Simulation summary

## Na6O2S (P-31m)
r2SCAN results
remark: doubtful
m_h* (harmonic average over directions): 5.421 m_0

## CoSnSi (F-43m)
PBEsol results
near-Fermi-level density of states (DOS, window half-width ≈ 0.2 eV): 0.484 states/eV per atom
mean magnitude of the group velocity on the Fermi surface: 6.186 10⁵ m/s
Voigt–Reuss–Hill shear modulus: 41.26 GPa
polycrystalline Young's modulus (Hill): 112.2 GPa
C11: 202.6 GPa
C12: 98.26 GPa

## MgGeP2 (I-42d), -2% biaxial strain in the (100) plane
HSE06 results
remark: without LO-TO splitting
highest Γ-point phonon frequency: 402 cm-1

## Pd4Ga (Cmmm)
r²SCAN+rVV10 results
near-Fermi-level density of states (DOS, window half-width ≈ 0.2 eV): 0.481 states/eV per atom